| compound | method | remark | result |
|---|---|---|---|
| Fm-3m Na2Te(110) on R-3m KPrS2(10-14) | r²SCAN+rVV10 | - | W$_{sep}$ 0.38 J m⁻²; closest atomic contact across the interface 2.76 Å; interfacial dipole shift 0.20 eV |
| film of Rh$_{3}$Se$_{8}$ on AlN(0001) | r²SCAN with HSE06 band edges | this method failed its lab check | n-SBH 1.73 eV; p-SBH 3.88 eV |
| Zn in Au at 450 K | r²SCAN | - | ΔG$_{seg}$ (bulk → GB) -0.154 eV; E$_{seg}$,min -0.131 eV; solute misfit volume -3.259 Å3 |
| Cu2ZnGeS4 (110)/La2Hf2O7 (110) stack | r²SCAN+rVV10 with HSE06 band edges | - | valence band offset E$_{v}$(film) − E$_{v}$(substrate) 1.57 eV; conduction band offset E$_{c}$(film) − E$_{c}$(substrate) -2.67 eV |